Calculated properties

Sc_Hf point defect close to the interface of amorphous HfO$_{2}$ on amorphous InGaZn$_{4}$O$_{7}$, at a depth of 0.7 Å in amorphous HfO$_{2}$ from interface 1, 5-fold coordinated by O / HSE06 (remark: one site in one model; a metastable level; involves a charge at which the stack's own anions bond to each other; this method missed its lab check) / transition level above valence band of amorphous InGaZn4O7 (+1/0): 1.61 eV / transition level below conduction band of amorphous InGaZn4O7 (+1/0): 0.86 eV / transition level above valence band of amorphous HfO2 (+1/0): 1.34 eV / transition level below conduction band of amorphous HfO2 (+1/0): 4.22 eV
Ga_Al point defect close to the interface of amorphous Al$_{2}$O$_{3}$ on amorphous InGaZn$_{4}$O$_{7}$, at a depth of 1.8 Å in amorphous Al$_{2}$O$_{3}$ from interface 2, 5-fold coordinated by O / HISS (remark: one site in one model; involves a charge at which the stack's own anions bond to each other; not converged with the cell's size; the same calculation in HSE06 missed its lab check) / transition level above valence band of amorphous InGaZn4O7 (+2/0): 1.13 eV